We ran r2SCAN on MgNiGe [I4/mmm] and found that its Ni 3d orbital occupancy per atom is 9.0, its occupied Ni 3d band center relative to the Fermi level is -2.14 eV, its Ge 4s orbital occupancy per atom is 1.6, its occupied Ge 4s band center relative to the Fermi level is -9.03 eV, its Ge 4p orbital occupancy per atom is 3.7 and its occupied Ge 4p band center relative to the Fermi level is -3.33 eV.

When BaMnAlF7 [C2/c] is calculated with r²SCAN+U, the F 2p orbital occupancy per atom is 5.7 and the occupied F 2p band center relative to the valence band maximum is -4.42 eV.

We ran r2SCAN on Sc2HfN2 [R-3m] and found that its Sc 3d orbital occupancy per atom is 1.7, its occupied Sc 3d band center relative to the Fermi level is -2.52 eV, its Hf 5d orbital occupancy per atom is 2.4, its occupied Hf 5d band center relative to the Fermi level is -4.45 eV, its N 2p orbital occupancy per atom is 4.2 and its occupied N 2p band center relative to the Fermi level is -5.21 eV.

We ran r²SCAN+rVV10 on CsLaCdTe3 (cesium lanthanum cadmium telluride) [Cmcm, no. 63] and found that its Cs 5p orbital occupancy per atom is 6.0, its occupied Cs 5p band center relative to the valence band maximum is -8.18 eV, its La 5d orbital occupancy per atom is 1.9, its La 4f orbital occupancy per atom is 0.2, its occupied La 4f band center relative to the valence band maximum is -0.77 eV and its Cd 4d orbital occupancy per atom is 10.

When Cs5U2S4AtCl8 [Immm, no. 71] is calculated with r²SCAN+rVV10, the Cs 5p orbital occupancy per atom is 6.0, the occupied Cs 5p band center relative to the valence band maximum is -8.07 eV, the U 6d orbital occupancy per atom is 2.3, the U 5f orbital occupancy per atom is 2.8, the occupied U 5f band center relative to the valence band maximum is -0.88 eV and the S 3p orbital occupancy per atom is 4.2.

When CaMn2O4 (calcium manganese oxide) [P-1, no. 2] is calculated with r²SCAN+U, the Mn 3d orbital occupancy per atom is 4.9, the occupied Mn 3d band center relative to the valence band maximum is -3.30 eV, the O 2p orbital occupancy per atom is 5.1 and the occupied O 2p band center relative to the valence band maximum is -2.96 eV.

We ran r²SCAN+rVV10 on SbTeCl [P3m1, no. 156] and found that its Sb 5s orbital occupancy per atom is 2.0, its occupied Sb 5s band center relative to the valence band maximum is -8.28 eV, its Sb 5p orbital occupancy per atom is 2.5, its Te 5s orbital occupancy per atom is 1.9, its occupied Te 5s band center relative to the valence band maximum is -10.82 eV and its Te 5p orbital occupancy per atom is 4.1.

When Ca2PdPt4Ge3 (calcium palladium platinum germanide) [P-4m2, no. 115] is calculated with r2SCAN, the Ge 4p orbital occupancy per atom is 3.0 and the occupied Ge 4p band center relative to the Fermi level is -4.09 eV.